Computed values

* clean W(110), reaction Ta(NMe2)5 → Ta(NMe2)4* + NMe2* (Ta(NMe2)5 = pentakis(dimethylamido)tantalum) at a full inhibitor layer of acetylacetone (enol) (bound by Hacac → C5H7O2* + ½ H2; 2.7 per nm²), less one molecule per cell,, lateral cell area 1.48 nm², under 10 Pa of gas: transition-state theory on optB88-vdW//r2SCAN+rVV10 (remark: not checked against measurements; a product has no bond to the surface, and might desorb; with estimated vibrations) log10 of the reverse rate constant in s⁻¹ at 250 °C -0.5
* amorphous HfO2 with 6.7 OH/nm², reaction O-H* + TiCl4 → O-TiCl3* + HCl, lateral cell area 1.19 nm², under 10 Pa of gas: transition-state theory on ωB97M-V//r2SCAN+rVV10 (remark: r2SCAN+rVV10 missed its lab check on sticking probabilities; one patch of a glass that a learned potential made) log10 of the reverse rate constant in s⁻¹ at 250 °C 6.3, base-10 logarithm of the reactive sticking coefficient, 250 °C 0.0
* clean Ru(0001), reaction HfCp2Cl2 → Hf(C5H5)2Cl* + Cl* (HfCp2Cl2 = dichlorobis(cyclopentadienyl)hafnium) at a full inhibitor layer of acetic acid (bound by AcOH → C2H3O2* + ½ H2; 7.6 per nm²), less one molecule per cell,, lateral cell area 1.57 nm², under 10 Pa of gas: transition-state theory on rev-vdW-DF2//r2SCAN+rVV10 (remark: not checked against measurements; a product has no bond to the surface, and might desorb; an unconfirmed saddle; with estimated vibrations) log10 of the reverse rate constant in s⁻¹ at 250 °C -1.9
* clean (100)-oriented TiN surface, reaction MoCl5 → MoCl4* + Cl* at a full inhibitor layer of methanethiol (bound by MeSH → CH3S* + ½ H2; 6.2 per nm²), less one molecule per cell,, lateral cell area 1.78 nm², under 10 Pa of gas: transition-state theory on rev-vdW-DF2//r2SCAN+rVV10 (remark: not checked against measurements; from a constrained structure, not a true saddle; other bonds change too; the rate leaves out the wait in a deeper state, so may be far too fast; the top may be a constrained point on the way into the layer; with estimated vibrations) log10 of the reverse rate constant in s⁻¹ at 400 °C 7.5